Compound; Case; Functional; Remark; Initial-state oxygen 1s core-electron binding energy minus its mean value in the film without defects [eV]; Initial-state contribution to the O 1s binding energy shift, referenced to the same atom with no defect present [eV]
InGaZnO4 (amorphous, low density, 5.53 g/cm³); "O atom (bonded to 1 In and 3 Zn; 2.30 Å from the defect) at an O vacancy (charge 0; the missing O was bonded to 1 In, 1 Ga and 2 Zn; nearest metals In at 1.9 Å, Zn at 2.0 Å, Zn at 2.2 Å, Ga at 2.3 Å and Zn at 3.6 Å)"; DFT-r2SCAN; "not checked against measurements; a learned potential made the glass; with the core hole its sign may differ"; 0.59; 0.56
amorphous ternary oxide containing indium and zinc in a mole ratio of 5 to 1; "O atom (bonded to 4 In; 3.13 Å from the defect) at an O vacancy holding one H (charge +1; as H on metal; the missing O was bonded to 4 In and 1 Zn; nearest metals Zn at 1.9 Å, In at 2.4 Å, In at 2.6 Å, In at 2.8 Å and In at 2.8 Å)"; DFT-r2SCAN; "not checked against measurements; a learned potential made the glass; without the cell's charged background, about 0.2 eV higher per unit of positive charge; with the core hole its sign may differ"; 0.57; 0.25
non-crystalline In–Ga–Zn oxide with [In]:[Ga]:[Zn] = 1:3:6; "O atom (bonded to 1 Ga and 3 Zn; 2.67 Å from the defect) at an O vacancy holding one H (charge -1; as H on metal; the missing O was bonded to 1 Ga and 2 Zn; nearest metals Ga at 1.5 Å, Zn at 1.7 Å, Zn at 1.8 Å, Zn at 2.7 Å and Ga at 3.3 Å)"; DFT-r2SCAN; "not checked against measurements; a learned potential made the glass; metals trap two of the electrons, and in HSE06 such forms are almost never as stable as charge +1; without the cell's charged background, about 0.2 eV higher per unit of positive charge; with the core hole its sign may differ"; -0.11; -0.35
non-crystalline In–Ga–Zn oxide with [In]:[Ga]:[Zn] = 4:1:1; "O atom (bonded to 1 In and 2 Ga; 3.80 Å from the defect) at an O vacancy holding one H (charge +1; as H on metal; the missing O was bonded to 3 In and 1 Ga; nearest metals In at 2.1 Å, Ga at 2.2 Å, In at 2.3 Å, In at 2.7 Å and Zn at 3.0 Å)"; DFT-r2SCAN; "not checked against measurements; a learned potential made the glass; without the cell's charged background, about 0.2 eV higher per unit of positive charge; with the core hole its sign may differ"; 0.35; -0.02
non-crystalline In–Ga–Zn oxide with [In]:[Ga]:[Zn] = 2:2:1; "O atom (bonded to 2 Ga and 1 Zn; 2.74 Å from the defect) at interstitial H (charge -1; as H on metal; nearest metals Ga at 1.7 Å, Zn at 1.8 Å, Zn at 2.7 Å, Ga at 3.0 Å and Ga at 3.1 Å)"; DFT-r2SCAN; "not checked against measurements; a learned potential made the glass; usually not the lowest form at this charge; without the cell's charged background, about 0.2 eV higher per unit of positive charge; with the core hole its sign may differ"; 0.01; 0.01
amorphous ternary oxide containing indium and zinc in a mole ratio of 2 to 1; "O atom (bonded to 4 In; 3.03 Å from the defect) at an O vacancy holding two H (charge +2; as one H on metal and a hydroxyl; the missing O was bonded to 4 In; nearest metals In at 2.1 Å, In at 2.2 Å, In at 2.7 Å, In at 3.1 Å and In at 3.5 Å)"; DFT-r2SCAN; "not checked against measurements; a learned potential made the glass; without the cell's charged background, about 0.2 eV higher per unit of positive charge; with the core hole its sign may differ"; 0.45; -0.01
amorphous ternary oxide containing indium and zinc in a mole ratio of 1 to 3; "O atom (bonded to 1 In and 3 Zn; 3.36 Å from the defect) at an O vacancy (charge +2; the missing O was bonded to 4 Zn; nearest metals Zn at 2.4 Å, Zn at 2.5 Å, Zn at 2.6 Å, Zn at 2.6 Å and Zn at 3.3 Å)"; DFT-r2SCAN; "not checked against measurements; a learned potential made the glass; includes a lasting rearrangement of the glass; without the cell's charged background, about 0.2 eV higher per unit of positive charge; with the core hole its sign may differ"; -0.60; -0.46
amorphous Ga2O3; "O atom (bonded to 3 Ga; 2.48 Å from the defect) at an O vacancy holding two H (charge +2; as one H on metal and a hydroxyl; the missing O was bonded to 3 Ga; nearest metals Ga at 1.8 Å, Ga at 1.8 Å, Ga at 2.6 Å, Ga at 3.1 Å and Ga at 3.5 Å)"; DFT-r2SCAN; "not checked against measurements; a learned potential made the glass; without the cell's charged background, about 0.2 eV higher per unit of positive charge; with the core hole its sign may differ"; 0.27; 0.39
non-crystalline In–Ga–Zn oxide with [In]:[Ga]:[Zn] = 1:1:2; "O atom (bonded to 2 Ga and 1 Zn; 3.70 Å from the defect) at an O vacancy holding one H (charge -1; as H on metal; the missing O was bonded to 1 In, 1 Ga and 2 Zn; nearest metals In at 1.7 Å, In at 2.1 Å, Zn at 2.2 Å, Ga at 2.7 Å and Zn at 3.2 Å)"; DFT-r2SCAN; "not checked against measurements; a learned potential made the glass; metals trap two of the electrons, and in HSE06 such forms are almost never as stable as charge +1; includes a lasting rearrangement of the glass; without the cell's charged background, about 0.2 eV higher per unit of positive charge; with the core hole its sign may differ"; 0.06; 0.03
non-crystalline In–Ga–Zn oxide with [In]:[Ga]:[Zn] = 5:1:6; "O atom (neighbours Zn at 1.91 Å (which has 4 O), In at 2.15 Å (5 O), In at 2.35 Å (6 O), In at 2.43 Å (6 O); 2.79 Å from the defect) at an O vacancy (charge +2; the missing O was bonded to 2 In and 2 Zn; nearest metals Zn at 1.9 Å, In at 2.2 Å, In at 2.3 Å, Zn at 2.6 Å and Ga at 3.2 Å)"; DFT-r2SCAN; "not checked against measurements; a learned potential made the glass; without the cell's charged background, about 0.2 eV higher per unit of positive charge; with the core hole its sign may differ"; -0.13; 0.30
non-crystalline In–Ga–Zn oxide with [In]:[Ga]:[Zn] = 2:3:1; "O atom (bonded to 3 Ga; 2.75 Å from the defect) at an O vacancy (charge 0; the missing O was bonded to 1 In and 2 Ga; nearest metals In at 1.4 Å, Ga at 2.0 Å, Ga at 2.5 Å, Zn at 3.5 Å and Ga at 3.5 Å)"; DFT-r2SCAN; "not checked against measurements; a learned potential made the glass; with the core hole its sign may differ"; -0.41; 0.31
amorphous In-Ga oxide (In:Ga = 3:1); "O atom (bonded to 1 In and 2 Ga; 3.44 Å from the defect) at an O vacancy holding one H (charge +1; as H on metal; the missing O was bonded to 1 In and 2 Ga; nearest metals Ga at 1.8 Å, Ga at 2.2 Å, In at 2.3 Å, In at 3.2 Å and Ga at 3.2 Å)"; DFT-r2SCAN; "not checked against measurements; a learned potential made the glass; without the cell's charged background, about 0.2 eV higher per unit of positive charge; with the core hole its sign may differ"; -0.31; -0.01